First-principles data

amorphous In-Ga-Zn-O (In:Ga:Zn = 5:1:6), Zn atom (bonded to 4 O at 1.89 to 2.04 Å), defect-free quenched configuration #7 by r²SCAN (remark: such values missed their lab check; a learned potential made the glass) → quadrupole coupling C_Q of ⁶⁷Zn 20.6 MHz, field-gradient asymmetry η 0.72
a-In-Zn-O (cation ratio In:Zn = 2:1), Zn atom (bonded to 5 O at 1.97 to 2.24 Å), defect-free quenched configuration #7 by HSE06 on r²SCAN geometries (remark: such values missed their lab check; a learned potential made the glass) → quadrupole coupling C_Q of ⁶⁷Zn -9.1 MHz